Calculated properties

| formula | system | theory | remark | ΔG of the reactant complex vs. separated reactants (25 °C) [kJ/mol] | Gibbs free energy of the intermediate (adduct) relative to the separated reactants at 25 °C [kJ/mol] | product-complex free energy at 25 °C, referenced to the free reactants [kJ/mol] |
|---|---|---|---|---|---|---|
| aqueous Si-O scission with F⁻ as the etching species (SiF₃-OSiH₃ cluster for SiO₂) | no extra explicit H2O, [etchant] = 1 M, associative mechanism | LC-ωPBE-D3(BJ)/SMD//B3LYP-D4 | this method missed its lab check; with so few waters the separated reactants lie too high, so the etchant seems too reactive | 18.5 | -107.9 | 45.8 |